With MACE-MPA-0 (machine-learned potential), we obtain for Mg-site Zn (Zn_Mg) in tetragonal MgPt2 in I4_1/amd, no. 141 (1 in 8) a ΔE_sub of 0.79 eV.

Calculations on Ta-site Na (Na_Ta) in Heusler TaCo2Al (1 in 8) with r2SCAN+rVV10 yield a ΔE_sub of 3.54 eV.

Calculations on Cu-site Zn (Zn_Cu) in tetragonal AgCuInGaSe4 in I-4, no. 82 (1 in 4) with r²SCAN yield a ΔE_sub of 0.11 eV.

Calculations on As substituting for N (site 1 of 3) in Ba5CrN5 in C2/m (1 in 20) with GGA-PBEsol yield a ΔE_sub of -0.06 eV.

With r²SCAN, we obtain for Y-site Ti (Ti_Y) in tetragonal LaYRu2Si2 in P4mm, no. 99 (1 in 4) (remark: doubtful: it includes the strain energy of another functional's geometry) a ΔE_sub of 0.93 eV.

With r2SCAN+SOC, we obtain for C-site Si (Si_C) (site 4 of 4) in trigonal Ta2TiC3 in P-3m1, no. 164 (1 in 24) a ΔE_sub of 4.15 eV.

Calculations on Ta-site Bi (Bi_Ta) in trigonal TaSi4C5 in P3m1, no. 156 (1 in 4) with r²SCAN yield a ΔE_sub of 4.53 eV.

Calculations on Sb-site Sn (Sn_Sb) (site 1 of 3) in trigonal SbTe in P-3m1, no. 164 (1 in 24) with r2SCAN+D3(BJ) yield a ΔE_sub of -0.42 eV.

Calculations on Si-site Ga (Ga_Si) (site 6 of 9) in monoclinic Ge5Si9C2 in Cm, no. 8 (1 in 27) with r²SCAN yield a ΔE_sub of 0.63 eV.

Calculations on Bi-site Se (Se_Bi) in trigonal CsNa2Bi in P-3m1, no. 164 (1 in 8) with HSE (remark: doubtful: it includes the strain energy of another functional's geometry) yield a ΔE_sub of -1.44 eV.

With PET-OMat-S+D3(BJ) (machine-learned potential), we obtain for N-site Si (Si_N) (next to 3 In and 1 Sc) in trigonal Sc2In3AlN6 in P31m, no. 157 (1 in 18) a ΔE_sub of 4.26 eV.

With GGA-PBEsol, we obtain for Fe substituting for Al in tau-MnAl in P4/mmm (1 in 16) a ΔE_sub of 0.67 eV.

With HSE, we obtain for Co-site Cu (Cu_Co) (next to 4 Al, 4 Co and 4 Ta) in tetragonal Ta2Co3Al3 in P-4m2, no. 115 (1 in 12) (remark: doubtful: the cell isn't fully relaxed) a ΔE_sub of 0.42 eV.

With rVV10, we obtain for Mo-site Sb (Sb_Mo) in β-zinc molybdate (1 in 4) (remark: doubtful: it includes the strain energy of another functional's geometry) a ΔE_sub of 4.59 eV.

With r2SCAN+D3(BJ)-ATM, we obtain for Se substituting for Sb (site 2 of 5) in BeSb2 in C2/c (1 in 32) a ΔE_sub of -0.03 eV.

Calculations on Cu-site Mn (Mn_Cu) in cubic MgCu4Bi in F-43m, no. 216 (1 in 16) with GGA-PBEsol (remark: doubtful) yield a ΔE_sub of 0.76 eV.

Calculations on P-site Te (Te_P) (site 2 of 4) in monoclinic Ga4NP2As in Cm, no. 8 (1 in 12) with PET-OMAD-S+D3(BJ) (machine-learned potential) yield a ΔE_sub of 0.99 eV.

Calculations on K-site Ba (Ba_K) (next to 3 Bi and 6 K) in hexagonal RbK2Bi in P-6m2, no. 187 (1 in 12) with AM05 (remark: doubtful) yield a ΔE_sub of -0.25 eV.

With PET-OMat-S (machine-learned potential), we obtain for vanadium-site W (W_V) in tetragonal Nb6VPd in I4/mmm, no. 139 (1 in 4) a ΔE_sub of -0.06 eV.

With r2SCAN+D3(BJ), we obtain for S-site Bi (Bi_S) in stannite Ag2CdSnS4 (1 in 16) a ΔE_sub of 2.07 eV.

With rev-vdW-DF2, we obtain for Ca-site Mg (Mg_Ca) in rhombohedral CaScS2 in R-3m, no. 166 (1 in 7) (remark: doubtful: it includes the strain energy of another functional's geometry) a ΔE_sub of 1.96 eV.

With PET-OMat-S (machine-learned potential), we obtain for Si-site Zn (Zn_Si) (next to 1 Ir, 1 Si and 7 Y) in monoclinic Y2IrSi2 in C2/m, no. 12 (1 in 12) a ΔE_sub of 1.29 eV.

Calculations on Ca substituting for Mg in SrMg2Rh in Cmcm (1 in 16) with PET-OMat-S (machine-learned potential) yield a ΔE_sub of 0.32 eV.

Calculations on Bi substituting for Pt (site 3 of 3) in Pt3Al in P4/mbm (1 in 24) with PET-OMAD-S (machine-learned potential) (remark: doubtful: a label or description may not fit the structure that was computed) yield a ΔE_sub of 1.56 eV.